DFT results

a-InGaZnO4 model prepared by cooling at 3 K/ps, O atom (neighbours Ga at 1.88 Å (which has 4 O), Ga at 2.03 Å (5 O), In at 2.12 Å (5 O); 2.09 Å from the defect) at an O vacancy (charge +2; the missing O was bonded to 1 In, 1 Ga and 2 Zn; nearest metals Ga at 1.9 Å, In at 2.1 Å, Zn at 2.5 Å, Zn at 2.5 Å and In at 3.7 Å), 1 eV smearing, energy calibration from the experimental ZnO peak position / r2SCAN with half a core hole (remark: such values missed their lab check; a learned potential made the glass) / O K-edge XANES onset energy at σ = 0.25 Mb 531.52 eV / intensity-weighted mean energy of the O K-edge absorption (528–548 eV) 538.92 eV / position of the 1st of 2 absorption peaks at the O K edge 534.2 eV / O K-edge XAS peak position (peak 2 of 2) 542.9 eV